Formula & Space group & System & experimental value & Functional & Remark & Result \\
\hline
CuLa7 & P-6m2, No. 187 & - & - & r2SCAN meta-GGA & - & energy of formation 0.01 eV/atom \\
Ti3Ta2Mo2Zn & P4/mmm & - & - & anisotropic Eliashberg theory in PBEsol & - & superconducting temperature by anisotropic Eliashberg theory 10.2 K \\
orthorhombic lutetium trifluoride & - & - & density = 8.3 g/cm³ & r2SCAN meta-GGA & - & density 8.31 g/cm³; cohesive energy 6.13 eV/atom \\
CuKH3 & I4/mmm, No. 139 & - & - & r2SCAN meta-GGA & - & theoretical band gap 0.54 eV \\
Ni20Zr3P6 & Fm-3m, No. 225 & - & - & r2SCAN meta-GGA & - & spin polarisation of the current, negative for the minority spin 0.0 %; lowest plasma frequency of any direction 1.69 eV; highest plasma frequency of any direction 1.69 eV; resistivity times mean free path 26.6 10⁻¹⁶ Ω m²; resistivity times mean free path, along the best axis 26.6 10⁻¹⁶ Ω m²; resistivity times mean free path, along the worst axis 26.6 10⁻¹⁶ Ω m² \\
ThCu2Tl2Te4 & C2/m, No. 12 & - & - & r2SCAN+rVV10 & - & volume 29.9 Å³/atom \\
Pd2LuLi & P4/mmm, No. 123 & - & - & r2SCAN meta-GGA & - & phonon-limited resistivity at 300 K along the best direction in r2SCAN 7.85 μΩ cm; ratio of the highest to the lowest resistivity by direction in r2SCAN 1.73; phonon-limited resistivity at 77 K by Ziman's formula in r2SCAN 2.07 μΩ cm; rise of the phonon-limited resistivity with temperature at 300 K in r2SCAN 0.36 % per K; Drude lifetime of the electrons at 300 K 26.1 fs; plasma energy in r2SCAN 4.14 eV \\
Zr3O4F4 & Cmmm, No. 65 & - & - & r2SCAN meta-GGA & - & energy of formation -3.85 eV/atom \\
GaPd2Y & Pnma, No. 62 & - & - & r2SCAN meta-GGA & - & spin polarisation of the current, negative for the minority spin 0.0 %; lowest plasma frequency of any direction 2.88 eV; highest plasma frequency of any direction 4.37 eV; resistivity times mean free path 17.0 10⁻¹⁶ Ω m²; resistivity times mean free path, along the best axis 11.4 10⁻¹⁶ Ω m²; resistivity times mean free path, along the worst axis 22.8 10⁻¹⁶ Ω m² \\
Rh2Gd3B2N3 & I4/mmm, No. 139 & - & - & r2SCAN meta-GGA & the magnetic order is undecided & net moment 0.00 μB/atom \\
YLuS3 & Pnma, No. 62 & - & - & r2SCAN meta-GGA & - & net moment 0.00 μB/atom \\
SnCuSc & P6_3mc, No. 186 & - & - & phonons alone in PBEsol, at 300 K & - & mean free path of electrons at 300 K 27.1 nm \\
Ag6O & P-3m1, No. 164 & - & - & r2SCAN+rVV10 & - & volume 15.6 Å³/atom \\
LiNbO3-type zinc metatitanate & - & - & ZnTiO3 (R-3): formation enthalpy = -309.1 kcal/mol (298 K) & r2SCAN+rVV10 & - & energy of formation -2.69 eV/atom \\
Pd2PaGe2 & I4/mmm, No. 139 & - & - & r2SCAN meta-GGA & - & density 10.85 g/cm³; energy above competing phases -2 meV/atom; cohesive energy 5.07 eV/atom; states at Fermi level 0.54 per eV per atom \\
Al5RhTh3 & P-62m, No. 189 & - & - & r2SCAN meta-GGA & - & volume 22.1 Å³/atom \\
RbOH & Cmc21 & - & - & r2SCAN meta-GGA & - & static permittivity 8.6 \\
CaLiAs & P6_3/mmc, No. 194 & - & - & a learned potential, harmonic, on a structure that the potential relaxed and DFT didn't & - & lowest optical phonon at Γ (negative if imaginary) by a learned potential 92 cm⁻¹; highest phonon at Γ without the LO shift by a learned potential 441 cm⁻¹; lowest phonon among the waves that double the cell (negative if imaginary) by a learned potential -66 cm⁻¹; most imaginary phonon (negative, or 0 if there is none) by a learned potential -66 cm⁻¹; top of the phonon spectrum by a learned potential 465 cm⁻¹ \\
RbB2F7 & P-1 & - & - & r2SCAN+rVV10 & without LO-TO splitting & top optical phonon 1311 cm-1 \\
MgNi4O5 & I4/m & - & - & PET-OMat, Reuss's bound at 300 K (on a structure that the potential relaxed and DFT didn't) & - & Reuss bulk modulus at 300 K by a learned potential 177 GPa \\
BaN2 (barium diazenide) & C2/m, No. 12 & - & - & r2SCAN+D3 & - & net moment 0.00 μB/atom \\
α-palladium dichloride & - & - & - & derived from HSE06 and from r2SCAN's bands fitted to HSE06's (with spin-orbit coupling) & - & theoretical band gap with spin-orbit coupling 2.33 eV \\
BiCs2H & Pnma, No. 62 & - & - & r2SCAN meta-GGA & - & energy of formation -0.39 eV/atom \\
orthorhombic platinum monosilicide & - & - & - & DFT-LDA & - & depth of absorption at 30.4 nm by TDDFT 15.1 nm; depth of absorption at 58.4 nm by TDDFT 8.8 nm; reflectance at 30.4 nm by TDDFT 1.19 %; reflectance at 58.4 nm by TDDFT 17.9 % \\
CdCs2Ge4 & Imm2, No. 44 & gap: own, wavelength: 1550, thickness: 500 & - & r2SCAN+rVV10 with independent particles and r2SCAN+rVV10's gap, where absorption reaches 1 per μm & by direct transitions alone, 0.51 eV above the indirect gap & photon energy at which absorption reaches 1 per μm 1.88 eV \\
AlGaBr4 & I4_1/a, No. 88 & - & - & HSE06 hybrid DFT & - & theoretical least direct gap 4.54 eV \\
SrCa2MgSi2 & Pmc21 & - & - & HSE06 hybrid DFT & - & theoretical band gap 0.60 eV \\
ZnSr2P2 & Pmmn, No. 59 & - & - & DD-r2SCANH with spin-orbit coupling & - & theoretical band gap 1.32 eV \\
InSc3O & Pm-3m, No. 221 & - & - & DFT (PBEsol) & - & net moment 0.00 μB/atom \\
Li2B2F4H4 & I-42d, No. 122 & - & - & r2SCAN meta-GGA & - & net moment 0.00 μB/atom \\
Rb2GeBr2Cl2 & I4/mmm, No. 139 & - & - & r2SCAN, of the electrons alone, at long wavelengths & - & birefringence 0.671; refractive index 2.185 \\
KIBr2 & P4/mmm, No. 123 & - & - & r2SCAN+rVV10 with independent particles and HSE06's gap, where absorption reaches 1 per μm & by direct transitions alone, 1.32 eV above the indirect gap & photon energy at which absorption reaches 1 per μm 3.00 eV \\